{"formula": "SrPt", "sg": "P6_3/mmc, no. 194", "xc": "GGA-PBE", "calculated energy band gap [eV]": 0.00}
{"formula": "ZrIrZn", "sg": "Pnma, no. 62", "xc": "r²SCAN", "mass per unit volume [g cm⁻³]": 11.32, "E_compound − E_competing phases [meV/atom]": 86, "cohesion energy [eV per atom]": 5.47, "total DOS at the Fermi energy [per eV per atom]": 0.49}